Simulation summary

[transition-state theory on optB88-vdW//r²SCAN+rVV10] bare Mo(110), dicarbonyl(methylcyclopentadienyl)(nitrosyl)molybdenum adsorbed on a full inhibitor layer of aniline (bound by aniline → C6H6N* + ½ H2; 2.6 per nm²), less one molecule per cell,, 1.54 nm² cell (remark: not checked against measurements; the adsorbed molecule has taken so much charge that it has all but reacted; with estimated vibrations): Arrhenius desorption activation energy of the intact molecule at 250 °C = 5.68 eV, base-10 logarithm of the rate constant for desorption of the intact molecule in s⁻¹ at 150 °C = -46.3, base-10 logarithm of the rate constant for desorption of the intact molecule in s⁻¹ at 250 °C = -33.4, base-10 logarithm of the rate constant for desorption of the intact molecule in s⁻¹ at 350 °C = -24.6
[transition-state theory on rev-vdW-DF2//r²SCAN+rVV10] amorphous HfO2 with 6.7 OH per 100 Å² of surface, tris(cyclopentadienyl)lanthanum adsorbed on a full inhibitor layer of (dimethylamino)trimethylsilane (bound by SiMe3(NMe2) + H* → SiC3H9* + C2H7N; 2.5 per nm²), in-plane cell area 1.19 nm² (remark: not checked against measurements; one patch of a glass that a learned potential made; with estimated vibrations): Arrhenius desorption activation energy of the intact molecule at 250 °C = 0.82 eV, base-10 logarithm of the rate constant for desorption of the intact molecule in s⁻¹ at 150 °C = 7.7, base-10 logarithm of the rate constant for desorption of the intact molecule in s⁻¹ at 250 °C = 9.6, base-10 logarithm of the rate constant for desorption of the intact molecule in s⁻¹ at 350 °C = 10.9
[transition-state theory on r²SCAN+rVV10] amorphous SiO2 with 4.1 OH per nm², dicarbonyl(cyclopentadienyl)cobalt adsorbed on a full inhibitor layer of bis(dimethylamino)dimethylsilane (bound by SiMe2(NMe2)2 + H* → SiC4H12N* + C2H7N; 2.1 per nm²), less one molecule per cell,, 1.45 nm² cell (remark: not checked against measurements; one patch of a glass that a learned potential made; the reference layer relaxed to a lower form; the slab has a lower form; with estimated vibrations): Arrhenius desorption activation energy of the intact molecule at 250 °C = 0.55 eV, log10 of the desorption prefactor of the molecularly adsorbed species in s⁻¹ at 250 °C = 17.2, base-10 logarithm of the rate constant for desorption of the intact molecule in s⁻¹ at 150 °C = 10.6, base-10 logarithm of the rate constant for desorption of the intact molecule in s⁻¹ at 250 °C = 11.9, base-10 logarithm of the rate constant for desorption of the intact molecule in s⁻¹ at 350 °C = 12.7
[transition-state theory on r²SCAN+rVV10] bare Cu(111), bis(N,N'-diisopropylacetamidinato)manganese adsorbed, 1.48 nm² cell (remark: crowded by its periodic images; the adsorbed molecule has a nearly broken bond): Arrhenius desorption activation energy of the intact molecule at 250 °C = 2.34 eV, log10 of the desorption prefactor of the molecularly adsorbed species in s⁻¹ at 250 °C = 22.5, base-10 logarithm of the rate constant for desorption of the intact molecule in s⁻¹ at 150 °C = -5.4, base-10 logarithm of the rate constant for desorption of the intact molecule in s⁻¹ at 250 °C = -0.1, base-10 logarithm of the rate constant for desorption of the intact molecule in s⁻¹ at 350 °C = 3.5, base-10 logarithm of the rate constant for desorption of the intact molecule in s⁻¹ at 450 °C = 6.1
[transition-state theory on optB88-vdW//r²SCAN+rVV10] TiN(100) (clean surface), tetrakis(tert-butoxo)hafnium adsorbed, in-plane cell area 1.78 nm² (remark: not checked against measurements): Arrhenius desorption activation energy of the intact molecule at 250 °C = 3.40 eV, base-10 logarithm of the rate constant for desorption of the intact molecule in s⁻¹ at 150 °C = -15.3, base-10 logarithm of the rate constant for desorption of the intact molecule in s⁻¹ at 250 °C = -7.5, base-10 logarithm of the rate constant for desorption of the intact molecule in s⁻¹ at 350 °C = -2.2, base-10 logarithm of the rate constant for desorption of the intact molecule in s⁻¹ at 450 °C = 1.5
[transition-state theory on optB88-vdW//r²SCAN+rVV10] W(110) (clean surface), ZrCl4 adsorbed on a full inhibitor layer of aniline (bound by aniline → C6H6N* + ½ H2; 2.7 per nm²), in-plane cell area 1.48 nm² (remark: not checked against measurements; with estimated vibrations): Arrhenius desorption activation energy of the intact molecule at 250 °C = 0.70 eV, base-10 logarithm of the rate constant for desorption of the intact molecule in s⁻¹ at 150 °C = 9.4, base-10 logarithm of the rate constant for desorption of the intact molecule in s⁻¹ at 250 °C = 11.0, base-10 logarithm of the rate constant for desorption of the intact molecule in s⁻¹ at 350 °C = 12.0
[transition-state theory on r²SCAN+rVV10] Ru(0001) (clean surface), bis(ethylcyclopentadienyl)ruthenium adsorbed on a full inhibitor layer of acetone (bound by acetone → C3H5O* + ½ H2; 4.4 per nm²), in-plane cell area 1.57 nm² (remark: not checked against measurements; with estimated vibrations): Arrhenius desorption activation energy of the intact molecule at 250 °C = 0.70 eV, log10 of the desorption prefactor of the molecularly adsorbed species in s⁻¹ at 250 °C = 18.2, base-10 logarithm of the rate constant for desorption of the intact molecule in s⁻¹ at 150 °C = 9.9, base-10 logarithm of the rate constant for desorption of the intact molecule in s⁻¹ at 250 °C = 11.5, base-10 logarithm of the rate constant for desorption of the intact molecule in s⁻¹ at 350 °C = 12.6
[transition-state theory on optB88-vdW//r²SCAN+rVV10] hydroxylated wurtzite ZnO(0001), with 5.6 bridging OH per nm², bis(cyclopentadienyl)ruthenium adsorbed, 1.08 nm² cell (remark: not checked against measurements; the polar slab has an unscreened field): Arrhenius desorption activation energy of the intact molecule at 250 °C = 0.69 eV, base-10 logarithm of the rate constant for desorption of the intact molecule in s⁻¹ at 150 °C = 7.9, base-10 logarithm of the rate constant for desorption of the intact molecule in s⁻¹ at 250 °C = 9.5, base-10 logarithm of the rate constant for desorption of the intact molecule in s⁻¹ at 350 °C = 10.5, base-10 logarithm of the rate constant for desorption of the intact molecule in s⁻¹ at 450 °C = 11.3